Compound; Symmetry; Case; Method; Remark; Result
aluminum (Al); Fm3̄m; Co diffusion via vacancies, Al-site substitutional–vacancy pair, vacancy also on the Al site; r²SCAN; -; "m_Co, lowest-energy state 0 μ_B; ground-state relaxation volume -15.2 Å^3; closest Co-Al contact in the lowest-energy structure 2.59 Å"
Pt; Fm-3m; solute Co on the (111) surface, unreconstructed, with the B step (close-packed, with a triangular microfacet), on the vicinal (332) surface with terraces 12.8 Å wide, one Co per 8.3 Å of step, with Co in place of a top-layer Pt atom at the step's foot; LDA on rescaled PBEsol geometries; -; atomic magnetic moment of cobalt 2.0 μ_B
PtAl2; Fm-3m; Co migration by the vacancy mechanism, on Al's site, paired with a vacancy of Al; RPBE on r²SCAN geometries; -; m_Co, lowest-energy state 0 μ_B
OsAl; Pm3̄m; Co diffusion via vacancies, Al-site substitutional–vacancy pair, vacancy also on the Al site; optB86b-vdW on r²SCAN geometries; in the lowest pair an atom of Os has filled the Al vacancy and left its own site empty; m_Co, lowest-energy state 0.39 μ_B
molybdenum disilicide (MoSi₂); I4/mmm; interstitial Co (Coᵢ) diffusion; r²SCAN; -; "transition-state cobalt magnetic moment 0.46 μ_B; saddle-point relaxation volume 18.9 Å^3; shortest Co–Si separation in the transition-state geometry 1.96 Å; shortest Co–Mo separation in the transition-state geometry 2.12 Å"
osmium (Os); P6₃/mmc; Co_Os at the (0001) I2 stacking fault; r²SCAN; -; "magnetic moment of Co at the site nearest the fault plane 1.41 μ_B; magnetic moment of Co far from the fault 1.32 μ_B"
copper (Cu); Fm3̄m; foreign Co atom on the (100) crystal face, unreconstructed vicinal (9 1̄ 1) surface, steps along [011], terrace width 11.4 Å, one Co per 7.6 Å of step length, Co adatom at a terrace site; PBEsol; -; atomic magnetic moment of cobalt 1.8 μ_B
Ir; Fm-3m; solute Co on the (111) surface, unreconstructed, with the B step (close-packed, with a triangular microfacet), on the vicinal (332) surface with terraces 12.5 Å wide, one Co per 8.1 Å of step, with Co in place of a step-edge Ir atom; PBEsol; -; atomic magnetic moment of cobalt 1.7 μ_B